Computed values

| compound | symmetry | method | mean density of states in a window of roughly ±0.2 eV centred on EF [states/eV per atom] |
|---|---|---|---|
| ZrSnSe2Te2 | C2/m | DFT-LDA | 0.420 |
| Al3InAs3N | Pm | AM05 | 0.092 |